Calculated properties

ordered Sr0.75Ca0.25H2 (I4/mmm)
functional: hybrid DFT (HSE06)
computed minimum direct band gap: 1.607 eV

LiYPtSi (F-43m)
functional: B3LYP
computed minimum direct band gap: 2.259 eV